At the r2SCAN + spin-orbit coupling level, MgWO4 in I41/amd shows a valence-band spin-splitting energy of 0.00 meV, a k-linear spin-splitting coefficient of the valence band of 0.00 eV Å, a SOC-induced conduction-band spin splitting of 0.00 meV and a SOC-induced spin-splitting parameter α (conduction band) of 0.00 eV Å.